Computed values

* amorphous Ga-Zn-O with Ga:Zn = 1:2, Zn atom (bonded to 4 O; 3.73 Å from the defect) at interstitial H (charge -1; as a hydroxyl; nearest metals Ga at 2.3 Å, Zn at 2.3 Å, Zn at 2.4 Å, Zn at 2.6 Å and Zn at 2.7 Å): r2SCAN meta-GGA (remark: not checked against measurements; a learned potential made the glass; metals trap two of the electrons, and in HSE06 such forms are almost never as stable as charge +1; includes a lasting rearrangement of the glass; without the cell's charged background, about 0.2 eV higher per unit of positive charge; with the core hole its sign may differ) initial-state Zn 1s core-level binding energy shift relative to the Zn average in the defect-free film -0.71 eV, initial-state zinc 1s core-electron binding energy minus that of the same atom without the defect -0.53 eV
* Gd-doped layered hexagonal AlN (8.33% of cation sites, layers held flat), clamped to the wurtzite phase's (0001) plane at -3% biaxial strain, one quasi-random Al44Gd4N48 cell: HSE06 on r2SCAN+rVV10 geometries (remark: this method missed its lab check; 4f levels left out) theoretical energy band gap (counting any defect levels) 3.4 eV
* scission of surface-bound Ti(CH<sub>3</sub>)<sub>2</sub> into surface-bound Ti(CH<sub>3</sub>) and CH<sub>3</sub> on the N/Ti termination of TiN(100): harmonic transition-state theory on RPBE//rev-vdW-DF2 log10 k<sub>fwd</sub> (s⁻¹) at 200 °C 1.1, log10 k<sub>fwd</sub> (s⁻¹) at 300 °C 3.5, log10 k<sub>fwd</sub> (s⁻¹) at 400 °C 5.2, log10 of the reverse rate coefficient in s⁻¹ per surface site at 300 °C, for unit coverages of the reacting species 13.1
* AlN, B<sub>Al</sub> center, charge +1, spin 1/2, about Cs symmetry, nucleus: B with 3 N at 1.53 Å, part of the defect, 2.7 Å from the atom with the most spin: HSE06 hybrid DFT (remark: in a test radical the isotropic part was over 25% off the all-electron value) isotropic hyperfine parameter a for ¹¹B -0.32 MHz, dipolar hyperfine coupling T of ¹¹B (A∥ = a<sub>iso</sub> + 2T) 0.76 MHz
* InGaZnO<sub>4</sub> [P2/m], N<sub>O</sub>–N<sub>O</sub>, Ga and Zn ordered in rows, charge +2, C1 symmetry: PBEsol at r2SCAN's lattice (remark: the ground state's spin is unsure) nitrogen–nitrogen bond distance in the defect centre 1.294 Å
* cyclo[CCH<sub>2</sub>CH<sub>2</sub>CHCHCH<sub>2</sub>CH<sub>2</sub>CH]* + O* → cyclo[CCCH<sub>2</sub>CH<sub>2</sub>CHCHCH<sub>2</sub>CH<sub>2</sub>]* + OH* on Ru(0001): r2SCAN+rVV10//rev-vdW-DF2 (remark: not checked against measurements) ΔE of reaction with adsorbates at infinite separation 0.22 eV
* the aqueous conversion of [ScF(OH)(H2O)4]⁺ (octahedral, singlet) to [ScF(OH)(H2O)5]⁺ (pentagonal bipyramidal, singlet), balanced by liquid water: PBE0-D3(BJ)/SMD//B3LYP-D4 with no outer waters (remark: not checked against measurements) ΔG⦵ at 25 °C 24.6 kJ mol⁻¹
* Si, Bi<sub>Si</sub> center, charge +1, no free-carrier scattering, 1e20 defects/cm³: r2SCAN + T-matrix and Boltzmann transport (remark: this method missed its lab check on dopants that give free carriers) phonon thermal conductivity at 200 K 75.5 W/mK, phonon thermal conductivity at 400 K 48.7 W/mK, phonon thermal conductivity at 600 K 36.2 W/mK
* RuAl [Pm-3m], magnesium diffusing by the vacancy mechanism, on Al's site, paired with a vacancy of Al: r2SCAN meta-GGA (remark: a structure wasn't relaxed in its final electronic state) Bader atomic charge of magnesium in the transition-state configuration 1.59 e, transition-state magnesium magnetic moment 0.0 μB, V<sub>rel</sub> (saddle point) 4.5 Å^3, closest Mg-Ru contact in the saddle-point configuration 2.62 Å, closest Mg-Al contact in the saddle-point configuration 2.93 Å
* bixbyite In2O3 [Ia-3], interstitial Cu, charge +1: HSE06 (partly with r2SCAN force constants) + T-matrix (remark: not checked against measurements; the defect's scattering is probably a little low; a weak resonance can come from the cell's size) resonance frequency for phonon scattering 1.5 THz
* amorphous phase of In-Ga-Zn-O with 1:2:1 cation stoichiometry, O atom (bonded to 2 In and 2 Zn at 2.06 to 2.14 Å), defect-free, quenched sample 3: r2SCAN meta-GGA (remark: such values missed their lab check; a learned potential made the glass) C_Q (e²qQ/h) of ¹⁷O 1.83 MHz, EFG tensor asymmetry 0.71
* Mo((CH3)3CN)2(CH3NCH2)(N(CH3)2) adsorbed on Mo(321): RPBE//rev-vdW-DF2 (remark: the same calculation in rev-vdW-DF2 missed its lab check; some starts fell apart, so it may be short-lived) formation energy ΔE<sub>f</sub> with respect to solid molybdenum and gaseous CH<sub>4</sub>, NH<sub>3</sub> and H<sub>2</sub> 11.87 eV